Computed values

La_Mo in free-standing monolayer 2H-MoTe2 was studied in HSE06 (remark: such sites, shapes and spins missed their lab check), where its La–Te bond length to the nearest neighbor (q = -2) equals 3.04 Å and its Bader partial charge on the La atom, cell charge -2 equals 1.46 e.